Computed values

At the r²SCAN level, RbZn2In2F7 (No. 155) shows a formation energy of -2.35 eV per atom.